Si: the Si(001) surface with 1 Ge and 3 O added, and 1 Si removed, structure 31ef45 | PBEsol | E_rel (start = 0): -4.97 eV
TiN: the TiN(001) surface with 1 Cl and 2 H added, and 1 N removed, structure c734c3 | PBEsol | E_rel (start = 0): -2.36 eV
HfO2: polar orthorhombic HfO2 with 1 N added and 3 O removed, in charge state −1, structure e82ba4 | DFT-r2SCAN | E_rel (start = 0): -0.79 eV
SiO2: α-quartz with 2 H added, structure 051ce7 | PBEsol | E_rel (start = 0): -2.62 eV
SiC: 4H-SiC with 1 C, 1 O and 1 P added, in charge state −1, structure 7d7ff2 | PBEsol | E_rel (start = 0): 1.49 eV
Ge: germanium with 1 O, 2 P and 1 H added, and 2 Ge removed, in charge state +1, structure 04f213 | PBEsol | E_rel (start = 0): 0.00 eV
Al2O3: α-Al2O3 with 1 Ga and 1 O added, and 1 Al removed, structure 140101 | PBEsol | E_rel (start = 0): -0.26 eV
BN: monolayer hexagonal BN with 3 C and 1 O added, and 3 B removed, structure 185332 | DFT-r2SCAN | E_rel (start = 0): -3.73 eV
ZrO2: monoclinic ZrO2 with 2 C and 1 Y added, and 1 Zr removed, in charge state −1, structure 8b97b2 | DFT-r2SCAN | E_rel (start = 0): -0.33 eV
MgO: MgO with 3 N added, in charge state +1, structure 22235b | PBEsol | E_rel (start = 0): 1.97 eV
Cu(111) + 1 F + 2 S (structure 507555) | PBEsol | E_rel (start = 0): -0.77 eV
GaN: GaN with 1 C and 1 O added, and 1 N removed, in charge state +2, structure 1ec238 | PBEsol | E_rel (start = 0): -1.23 eV